Calculated properties

| Crystal | Symmetry | Case | Theory | Result |
|---|---|---|---|---|
| Mg2Pb5S4Se3 | R3m | V_S^× defect (site 3 of 4), 42-atom cell | HSE | average displacement of first-nearest-neighbor atoms away from the defect site -0.093 Å; maximum host-atom displacement Δr_max 0.129 Å |
| CaYPd6 | P-6m2 | V_Pd^× defect (site 2 of 2), 24-atom cell | r²SCAN | average displacement of first-nearest-neighbor atoms away from the defect site -0.010 Å; maximum host-atom displacement Δr_max 0.185 Å |
| SrPb2O2Cl2 | C2/m | V_Pb^× defect, 28-atom cell | r2SCAN+rVV10 | average displacement of first-nearest-neighbor atoms away from the defect site 0.481 Å; maximum host-atom displacement Δr_max 0.979 Å |
| Ir2RhGa4 | I4/mmm | Ga_Rh^× defect, 28-atom cell | r²SCAN | average displacement of first-nearest-neighbor atoms away from the defect site 0.038 Å; maximum host-atom displacement Δr_max 0.069 Å |
| Zr5V2C2N5 | P1 | Vac_N^× defect (site 3 of 5), 28-atom cell | r²SCAN | average displacement of first-nearest-neighbor atoms away from the defect site 0.045 Å |
| In2Al4PSb5 | P1 | V_Al^× defect (site 4 of 4), 24-atom cell | GGA-PBEsol | average displacement of first-nearest-neighbor atoms away from the defect site -0.220 Å; maximum host-atom displacement Δr_max 0.296 Å |
| LaYAl2 | Fm-3m | neutral Y-on-La antisite, 32-atom cell | r²SCAN | average displacement of first-nearest-neighbor atoms away from the defect site -0.078 Å; maximum host-atom displacement Δr_max 0.078 Å |
| Ni2ZnAl2 | P-3m1 | V_Ni^× defect, 30-atom cell | r²SCAN | average displacement of first-nearest-neighbor atoms away from the defect site 0.005 Å; maximum host-atom displacement Δr_max 0.114 Å |